Computed values

crystal & symmetry & system & method & remark & result \\
\hline
ordered Mg$_{0.5}$Zn$_{0.5}$Se & No. 115 & substitutional vanadium on the Zn site, ordered phase of the alloy & HSE & this method missed its lab check & highest stable defect charge state 1 e; q$_{min}$ (lowest stable charge state) 0.00 e \\
tetragonal BaTiO$_{3}$ & No. 99 & substitutional Gd on the Ti site ($\mathrm{Gd_{Ti}}$) & HSE & the perfect host is probably unstable at 0 K; not checked against measurements & highest stable defect charge state 1 e; q$_{min}$ (lowest stable charge state) -1 e \\
YAl$_{3}$N$_{4}$ & No. 8 & substitutional Au on the Y site ($\mathrm{Au_{Y}}$), ordered phase of the alloy & DD-RSH-CAM & - & highest stable defect charge state 2 e; q$_{min}$ (lowest stable charge state) -2 e \\
ordered Ga$_{0.75}$Al$_{0.25}$P & No. 215 & interstitial O ($\mathrm{O_{i}}$), ordered phase of the alloy & HSE & a charge may not be stable; a lower state may be missing; this method missed its lab check & highest stable defect charge state 0.00 e; q$_{min}$ (lowest stable charge state) -2 e \\
InAl3P4 & P-43m & Sr on In's site, an ordered alloy & DD-RSH-CAM & a charge may not be stable; a further charge may be stable; this method missed its lab check & highest stable defect charge state 3 e \\
BiSbTe$_{3}$ & No. 10 & substitutional Pt on the Sb site ($\mathrm{Pt_{Sb}}$), ordered phase of the alloy & r2SCAN+rVV10 with HSE06 band edges & a further charge may be stable; this method missed its lab check & highest stable defect charge state 1 e; q$_{min}$ (lowest stable charge state) -1 e \\
2H-MoTe$_{2}$ & - & substitutional Na on the Mo site ($\mathrm{Na_{Mo}}$) & r2SCAN+rVV10 with HSE06 band edges & a charge may not be stable; a further charge may be stable & highest stable defect charge state 1 e \\
Al8SbAs7 & F-43m & Mg on Al's site, an ordered alloy, on the 16e site with 3 As + 1 Sb neighbours at a mean 2.49 Å & r2SCAN with HSE06 band edges & a further charge may be stable; this method missed its lab check & highest stable defect charge state 0.00 e; q$_{min}$ (lowest stable charge state) -1 e \\
ordered Hf$_{0.5}$Zr$_{0.5}$O$_{2}$ & No. 4 & substitutional Zn on the Zr site ($\mathrm{Zn_{Zr}}$), ordered phase of the alloy & HSE & a further charge may be stable & highest stable defect charge state 0.00 e; q$_{min}$ (lowest stable charge state) -2 e \\
ordered ZnSe$_{0.25}$S$_{0.75}$ & No. 215 & substitutional vanadium on the Zn site, ordered phase of the alloy & HSE & this method missed its lab check & highest stable defect charge state 1 e; q$_{min}$ (lowest stable charge state) 0.00 e \\
Bi$_{3}$SbTe$_{6}$ & No. 166 & interstitial Ru ($\mathrm{Ru_{i}}$), ordered phase of the alloy & r2SCAN+rVV10 with HSE06 band edges & a lower state may be missing; a further charge may be stable; this method missed its lab check & highest stable defect charge state 2 e \\
ferroelectric SrBi$_{2}$Ta$_{2}$O$_{9}$ & - & substitutional Ba on the Ta site ($\mathrm{Ba_{Ta}}$) & DD-RSH-CAM & - & highest stable defect charge state 1 e; q$_{min}$ (lowest stable charge state) -3 e \\